Calculated properties

melt-quenched amorphous Sn₅Ge₃₆Te₅₉ | r²SCAN (remark: a learned potential made the glass) | static dielectric constant: 32.038
melt-quenched amorphous (SiO₂)₀.₉₄₇(Y₂O₃)₀.₀₅₃ | r²SCAN+rVV10 (remark: a learned potential made the glass; the cells have voids) | electronic dielectric constant: 2.31 | static dielectric constant: 4.87